* Ti2OsPt3Zn2 (R3m, No. 160): r²SCAN enthalpy of formation -0.68 eV/atom
* divanadium nitride (V2N) (Pnnm, No. 58): PBEsol enthalpy of formation -1.11 eV/atom; vs experimental value: V2N (P-31m): formation enthalpy = -264.5 kJ/mol, or -0.9138 eV/atom (298 K)
* SmAgTe2 (P-3m1, No. 164): HSEsol enthalpy of formation -1.11 eV/atom
* Si7Sb (I-42m): PBE enthalpy of formation 0.13 eV/atom
* Ti2MoAu (Fm-3m): r²SCAN enthalpy of formation -0.29 eV/atom
* CsAgCu2Te2 (P-1, No. 2): r2SCAN+rVV10 enthalpy of formation -0.44 eV/atom
* Tl2Mn3Se4 (Ibam): r²SCAN enthalpy of formation -0.75 eV/atom
* BaGa2Ge2 (I4/mmm, No. 139): r²SCAN enthalpy of formation -0.39 eV/atom
* LiSiN (P63mc, No. 186): r2SCAN+rVV10 enthalpy of formation -0.70 eV/atom
* K4AgF5 (Immm, No. 71): HSE06 enthalpy of formation -2.44 eV/atom
* CsAgPd2F6 (Pmn21): r²SCAN enthalpy of formation -1.69 eV/atom
* WMoNi8 (P4/m): r²SCAN enthalpy of formation -0.05 eV/atom
* aluminum oxyfluoride (AlOF) (P21/c, No. 14), without spin polarization: HSE06+D3 enthalpy of formation -3.24 eV/atom
* PdI2Br (Cc, No. 9): r2SCAN+rVV10 enthalpy of formation -0.26 eV/atom
* La2CrO6 (C2/c): r²SCAN enthalpy of formation -3.04 eV/atom
* NbMnSi (P-62m, No. 189): r²SCAN enthalpy of formation -0.60 eV/atom
* Ba2RhZn3 (P63/mmc, No. 194): r²SCAN enthalpy of formation -0.29 eV/atom
* Li3CaAsTe (Pmc21, No. 26): r²SCAN enthalpy of formation -1.17 eV/atom
* K2NiH6 (P-3m1, No. 164): r²SCAN enthalpy of formation -0.23 eV/atom
* Ce2SbAs (R-3m): r2SCAN+rVV10 enthalpy of formation -1.52 eV/atom
* MgTa2S6 (C2/m, No. 12): r²SCAN enthalpy of formation -1.13 eV/atom
* LaBiO2Te (I4mm, No. 107): r2SCAN+D4 enthalpy of formation -2.15 eV/atom
* Cr3F7 (P-1, No. 2): r2SCAN+U enthalpy of formation -2.81 eV/atom
* PbV3O6(PO4) (P21/c, No. 14): r2SCAN+U enthalpy of formation -2.34 eV/atom
* Cu2MnF6 (P21/c, No. 14): PBE+U enthalpy of formation -2.20 eV/atom
* CsZn2(BO3)Cl2 (R32, No. 155): HSE06 enthalpy of formation -1.98 eV/atom
* La13Tc2Ag4 (Immm, No. 71), without spin polarization: r²SCAN enthalpy of formation -0.09 eV/atom
* LiCo5 (C2/m): PBE enthalpy of formation 0.09 eV/atom
* GdMgAgZn (F-43m, No. 216): PBE enthalpy of formation -0.32 eV/atom
* NaBaBi (P63mc, No. 186): PBE enthalpy of formation -0.75 eV/atom
* BaSn2As2 (P-3m1): HSE06 enthalpy of formation -0.55 eV/atom
* KAgTe (P4/nmm): HSEsol enthalpy of formation -0.73 eV/atom